## triclinic AsP3O4F4 [P1]
rVV10 results
volume: 16 Å³ per atom

## tetragonal BaIrGe3 [I4mm]
WC results
density of states within about 0.2 eV of the Fermi level: 0.369 states/eV per atom

## tetragonal Cs2SiClBr5 [I4mm]
DFT-HSE06 results
density: 3.779 g/cm³
mean distance to the nearest neighbour: 2.685 Å
lattice constant a: 7.681 Å
lattice constant c: 10.86 Å
mean distance from the Si site to its 6 nearest neighbours: 2.378 Å

## monoclinic Cu2ZnIn2Se3S2 [Cm]
DFT-r2SCAN results
remark: doubtful: the gap is so narrow that the bands may be inverted
hole mass (harmonic mean over directions): 0.257 m_e

## tetragonal AgLa3Y2 [P4/mmm]
DFT (LDA) results
density of states within about 0.2 eV of the Fermi level: 1.500 states/eV per atom

## orthorhombic InSbSe3 [Cmc21], +3% uniaxial strain along [100], other dimensions held
DFT (LDA) results
energy relative to the unstrained cell: 6.546 meV/atom
uniaxial stress, positive in tension: 2.639 GPa

## trigonal Ga2AlAs3 [P3m1]
LDA (VWN) results
calculated band gap: 0.6 eV

## hexagonal LaGdCo6B4 [P6/mmm]
HISS results
calculated band gap: 0.0 eV

## monoclinic Pd4Ge [P2/m]
DFT-PBEsol results
volume: 15 Å³ per atom

## trigonal Mn7Al2 [P-3m1]
DFT-r2SCAN results
remark: doubtful
density of states within about 0.2 eV of the Fermi level: 0.658 states/eV per atom
spin polarisation near the Fermi level: 9.18 %
largest spin moment on one atom: 3.668 μB

## trigonal Nb3Co2Cu [P-3m1], -1% uniaxial strain along [11-20]
HISS results
density of states within about 0.2 eV of the Fermi level: 0.488 states/eV per atom
energy relative to the unstrained cell: 1.233 meV/atom
uniaxial stress, positive in tension: -2.775 GPa

## rhombohedral Na2HfI6 [R-3]
r2SCAN+D3(BJ) results
lowest optical phonon at the zone centre (negative if imaginary): 29.30 cm⁻¹